Computed values

crystal & symmetry & functional & result \\
\hline
cubic InNb$_6$Ta & Pm$\bar{3}$, no. 200 & DFT-r2SCAN & elastic modulus c$_{11}$ 278 GPa; elastic modulus c$_{12}$ 122 GPa; elastic modulus c$_{44}$ 65.1 GPa \\
tetragonal CoLaBN & P4/nmm, no. 129 & DFT-r2SCAN & elastic modulus c$_{11}$ 259 GPa; elastic modulus c$_{12}$ 139 GPa; elastic modulus c$_{13}$ 119 GPa; elastic modulus c$_{33}$ 277 GPa; elastic modulus c$_{44}$ 71.0 GPa; elastic modulus c$_{66}$ 121 GPa \\